First-principles data

At the SCAN level, TiGeO₄ in P4̄m2 (remark: doubtful) shows a hole mass (harmonic mean over directions) of 1.163 m_e.

According to LDA, C₆Cl₂N₂S₄ in P2₁/c (+1.2% biaxial strain in the (001) plane) has a hole mass (harmonic mean over directions) of 3.425 m_e.